Simulation summary

tetragonal Ca4Mg(110) (space group P-421c, #114), 5.0 Å thin film by PBEsol -> surface energy per unit area 0.48 J/m²
orthorhombic LaZr2Sn(001) (space group Cmcm, #63), 4.4 Å thin film by AM05 (remark: doubtful: it includes the strain energy of another functional's geometry) -> surface energy per unit area 1.39 J/m²